Task: estimate the r2SCAN+rVV10 result for the reaction CH3* + H* → CH4(g) (recombinative desorption) at two neighbouring top atoms (C-CH3 and C-H) on otherwise hydrogen-covered diamond (111) surface (cell area 0.88 nm²).
Answer: ΔZPE of the activation barrier -0.32 eV and zero-point correction to ΔE_rxn to the separated products -0.22 eV

Q: What does PBEsol ΔSCF on r2SCAN+rVV10 geometries give for a Cl atom (in Cl3Ti; bonded to Ti, and to Ti of the surface; one of 2 alike) of the adsorbed product of the step TiCl4 → TiCl3* + Cl* on bare TiO2 rutile (110) surface (at a coverage of 0.87/nm²) (remark: its lab check passed, but had no case like this; the product may have lower forms)?
A: The Cl 2p3/2 BE (vs. E_vac of the adsorbate-free surface, one-point calibration to experiment) is 204.04 eV.

Task: estimate the PBEsol ΔSCF on r2SCAN+rVV10 geometries result for a W atom (in C2H5Cl3W; bonded to C and 3 Cl, and to O of the surface) of the adsorbed product of the step O-WCl4* + BEt3 → O-WEtCl3* + BEt2Cl (earlier: WCl5 binds at O-H and loses Cl as HCl) on (101)-oriented α-cristobalite SiO2 with a single-silanol surface concentration of 4.9 × 10¹⁴ cm⁻² (at a coverage of 0.61/nm²) (remark: its lab check passed, but had no case like this; its calibration, in a metal, may not carry over; the product may have lower forms; about the mean of a spin-split line; less sure for a transition metal in a compound).
Answer: W 4f7/2 BE (vs. E_vac of the adsorbate-free surface, one-point calibration to experiment) 40.28 eV

Task: estimate the DFT-r2SCAN result for bulk GaP (F-43m) in which Ge substitutes for 6.25% of the P (N_Ge = 1.5×10²¹ cm⁻³) (neutral dopants in a periodic supercell, lattice constants fixed at the undoped r2SCAN values, -43m site symmetry) (remark: not checked against measurements).
Answer: average first-shell distance around germanium 2.394 Å, Ge displacement from the substitutional site 0.00 Å and ⟨dNN⟩ of the replaced atom in the pure host 2.361 Å

Task: estimate the PBEsol on r2SCAN geometries result for Ag on Ni's site in Ni2Al3 in P-3m1 (rich limits set by the pure elements or spontaneous vacancies, ignoring other compounds) (remark: not checked against measurements).
Answer: dissolution energy of Ag from bulk Ag (Ni-rich) 1.60 eV and dissolution energy of Ag from bulk Ag (Al-rich) 0.04 eV

Q: What does DFT-r2SCAN give for an H atom (neighbours Ga at 1.75 Å (which has 4 O), In at 1.98 Å (5 O); nearest O at 2.52 and 2.54 Å) at an O vacancy holding two H (charge +2; as one H on metal and a hydroxyl; the missing O was bonded to 1 In and 2 Ga; nearest metals Ga at 1.9 Å, In at 2.2 Å, Ga at 2.5 Å, Ga at 2.8 Å and Ga at 3.6 Å) in a-In-Ga-O (cation ratio In:Ga = 1:2) (remark: such values missed their lab check, which had only other elements; a learned potential made the glass)?
A: The ²H quadrupole coupling constant C_Q is 0.051 MHz and the electric-field-gradient (EFG) asymmetry η is 0.27.

Q: What does transition-state theory with Eckart tunneling on ωB97M-V//ωB97X-D3(BJ) give for the gas-phase oxygen transfer Pt(CH3)2(CO)2 + N2O → PtO(CH3)2(CO)2 + N2 (remark: this method missed its lab check on rates; a far lower saddle may exist)?
A: The decadic logarithm of the fraction of reactive collisions in the infinite-pressure limit at 100 °C is -33.4, the decadic logarithm of the fraction of reactive collisions in the infinite-pressure limit at 200 °C is -27.1, the decadic logarithm of the fraction of reactive collisions in the infinite-pressure limit at 300 °C is -23.0 and the decadic logarithm of the fraction of reactive collisions in the infinite-pressure limit at 400 °C is -20.0.

Task: estimate the r2SCAN on r2SCAN+rVV10 geometries result for intact adsorbed 1,3-dimethylimidazol-2-ylidene on Si(100)-(2×1), with one OH and one H on each dimer, and every OH on the same side of the row (coverage 0.85 per nm²) (remark: the surface is metastable, as it has a lower form; at best metastable, as a reacted form is lower).
Answer: vacuum level (VL) shift due to the adsorbate, referenced to the adsorbate-free surface -1.22 eV

Task: estimate the rev-vdW-DF2 result for the dissociation step *HCOOH → *HCO + *OH on O/Ru(10-15) with 8.9 O atoms per nm² already on the surface (supercell area of 1.35 nm²) (remark: this method missed its lab check on clean surfaces' barriers; the layer rearranges into a higher form than its reference, and a lower one may exist; the barrier may be too high, as the path starts above the reactants' lowest state; the search may have missed a lower arrangement of the layer).
Answer: reverse reaction barrier with respect to separately adsorbed products 1.00 eV

Task: estimate the DFT-r2SCAN result for interstitial C near the interface of SiO2 on 4H-SiC(1-100) (1.2 Å into the amorphous SiO2 from interface 2, bonded to 1 C + 3 Si at charge +2, bonded to 4 Si at charge -2) (remark: one site in one model; includes a wider rearrangement of the stack; the defect moves or rebonds away from this site; not converged with the cell's size; the same calculation in HSE06 missed its lab check).
Answer: effective Hubbard correlation energy U of the defect at charge 0 0.44 eV and effective Hubbard correlation energy U of the defect at charge -1 1.46 eV

Task: estimate the LAK on r2SCAN geometries result for an O atom (bonded to 4 In at 2.14 to 2.41 Å) in a-In2O3 (quenched structure 6, no defects) (remark: such values missed their lab check; a learned potential made the glass).
Answer: C_Q (e²qQ/h) of ¹⁷O -3.65 MHz

Q: What does r2SCAN+rVV10 give for a C atom (bonded to 3 F and C) of intact adsorbed CF3COOH on clean W(110) surface (at a coverage of 0.88/nm²)?
A: The min. C-F bond distance is 1.34 Å, the max. C-F bond distance is 1.36 Å, the length of the C–C bond is 1.52 Å and the height above the topmost non-hydrogen atom of the adsorbate-free surface is 3.3 Å.

Q: What does DFT-HSE06 give for a nearest-neighbor V_O–Sr_Hf pair in ferroelectric orthorhombic HfO2 (charge +1, spin 1/2, on the O site with 3 Hf at a mean 2.10 Å, about C1 symmetry, nucleus: O with 3 Hf at 2.12 to 2.16 Å and 1 Sr at 2.72 Å, 2.66 Å from the atom with the most spin) (remark: this charge is never the stable one; the electron may be partly the host's own)?
A: The smallest-magnitude principal value of the ¹⁷O hyperfine tensor is -2.10 MHz, the ¹⁷O principal hyperfine coupling constant (middle by magnitude) is -2.29 MHz, the ¹⁷O HFC principal value Aii (greatest in magnitude) is -13.0 MHz and the core-polarization contribution to the ¹⁷O isotropic hyperfine coupling constant is 2.85 MHz.

Q: What does a mean-field microkinetic model on optB88-vdW//rev-vdW-DF2 (worse than guessing on published processes) give for thermal ALD of IrSi on Si-terminated IrSi(011) (axes b < a < c) from IrH(PF3)4, then SiCl4, then H2 (doses: 10 Pa for 2 s then 100 Pa for 10 s then 100 Pa for 10 s, with 5 s purges) (remark: this model missed its lab check; growth from the precursor alone may be false; saturation is unsure, as dense layers rebuild the surface; no growth of IrSi; that may be false, as this functional puts deposition too far uphill; not yet steady)?
A: The net Ir GPC at 400 °C is 0.076 atoms/nm² and the net Si GPC at 400 °C is 0.083 atoms/nm².

Q: What does rev-vdW-DF2 with spin-orbit coupling give for a 5-layer stack of InSe in AbbA CaaC AbbA BccB CaaC stacking (sites lettered from the bottom, anions in capitals) (remark: not checked against measurements)?
A: The VBM energy at 0.12 of the way from Γ to K, with the vacuum level above the slab set to zero is -5.564 eV, the proportion of the valence-band-edge state localised in layer 1 from the bottom is 11 %, the proportion of the valence-band-edge state localised in layer 2 from the bottom is 23 %, the proportion of the valence-band-edge state localised in layer 3 from the bottom is 30 %, the proportion of the valence-band-edge state localised in layer 4 from the bottom is 24 % and the proportion of the valence-band-edge state localised in layer 5 from the bottom is 12 %.

Q: What does HSE06-D3(BJ)//r2SCAN+rVV10 give for the reaction O-Sn(NMe2)3* + O3 → O-Sn(NMe2)2(NMeCH2-OOOH)* (oxidant's insertion; following O-H* + Sn(NMe2)4 → O-Sn(NMe2)3* + HNMe2; the grafted Sn is bonded to one O and one OH of the surface) on hydroxylated rutile-phase SnO2(110) bearing 4.7 terminal and 4.7 bridging OH groups per nm² (1.29 nm² supercell) (remark: not checked against measurements; sensitive to the slab's thickness; the starting surface has a lower form)?
A: The reaction energy with the separated reactants as the zero of energy, to the product is -2.73 eV.

Task: estimate the ωB97X-D3(BJ) result for gaseous Hf(SiH3)(NMe2)3⁺ (doublet, cation of: tris(dimethylamido)(silyl)hafnium).
Answer: Hirshfeld spin population per dimethylamido ligand (lowest value) 0.01 and maximum integrated Hirshfeld spin density on one dimethylamino group 0.24

Q: What does ωB97M-V//ωB97X-D3(BJ) give for gaseous Pd(OH)(Me-amd)⁻ (anion of: (N,N'-dimethylacetamidinato)(hydroxo)palladium)?
A: The spin multiplicity of the ground state is 2.

Q: What does DFT-r2SCAN give for P on Si's site next to interstitial H in ZrSiO4 in I41/amd (charge 0, Cs symmetry, local vibrational mode: the 3rd highest of 5, a bend or wag of H across its bond to P) (remark: may lie within the host's longitudinal optical band)?
A: The harm. freq. is 1130 cm-1.

Q: What does RPBE give for cubic intermetallic CuZn in Pm-3m?
A: The unit-cell edge length a is 3.002 Å.
In the lab, it shows a = 2.951 Å (CsCl type (B2)).

Q: What does DD-RSH-CAM give for a Ru_Ti center in rhombohedral BaTiO3 in R3m (remark: less sure for a partly filled d or f shell)?
A: The (+1/0) donor level above the valence band is 2.48 eV, the donor ionization energy (+1/0) is 2.71 eV, the acceptor ionization energy (0/-1) is 2.92 eV, the (0/-1) acceptor level below the conduction band is 2.27 eV, the (-1/-2) double acceptor level above the valence band is 3.36 eV and the (-1/-2) double acceptor level below the conduction band is 1.83 eV.

Task: estimate the r2SCAN+rVV10 result for the etch step *ReCl2 + *Cl → ReCl3(g) (the Re is an adatom, and takes Cl from the terrace) on Re(0001) whose terrace holds 3.8 Cl atoms per nm² (1.05 nm² supercell) (remark: not checked against measurements; a lower path may exist; the open-shell product is less sure; the products lie above the transition state; the saddle covers only part of the step; the saddle may be that of another motion).
Answer: effective activation energy Ea,eff (largest uphill climb from any state to a later one, desorption included) 6.26 eV

Task: estimate the ωB97X-D3(BJ) result for the first-order saddle point on the gas-phase protolysis pathway from Sn(CH3)4 + CH3OH to Sn(CH3O)(CH3)3 + CH4 (singlet-state reaction).
Answer: absolute frequency of the imaginary mode 1236 cm-1 and net Hirshfeld charge on the first reactant moiety 0.05 e

Task: estimate the RPBE result for Pd on Ti's site next to a vacancy of Ti in α-Ti in P63/mmc (in the lowest form on its migration path) (remark: a rival form or path lies close; the same calculation in PBEsol missed its lab check).
Answer: algebraically smallest eigenvalue of Pij, the elastic dipole tensor (positive if the crystal expands) -9.2 eV, second-largest principal component of the elastic dipole tensor (positive if the defect expands the lattice) -7.3 eV and largest principal value of the elastic dipole tensor (positive for lattice expansion) -4.4 eV